Simulation summary

Within DFT-r2SCAN, Sc2SbAs [R-3m] is found to have a Debye temperature derived from elastic moduli of 355.6 K. Within r²SCAN+D3(BJ), C4H7N3Se2 [P21/c] (remark: doubtful: the cells may differ in a second way, such as a distortion that only some of them made, so their differences needn't come from the stated change) is found to have a calculated E_g (direct) of 1.089 eV. Within DFT-PBEsol, BaHfSe3 [Amm2] (remark: doubtful: the gap is so narrow that the bands may be inverted) is found to have an electron effective mass m* of 0.19 m0. AlAsO4 [C222_1] (-3% biaxial strain in the (001) plane) was studied in DFT-r2SCAN, where its hole effective mass (harmonic mean over directions) equals 2.535 m0, its strain energy E_s equals 4.755 meV atom⁻¹ and its average in-plane stress (σ_xx + σ_yy)/2 (tensile > 0) equals -1.391 GPa.